First-principles data

DFT-LDA predicts that CaCdAl8O14 (C2) has a ΔH_mix relative to CaAl4O7 (C2/c) and CdAl4O7 (C2/c) of 1.570 meV per atom.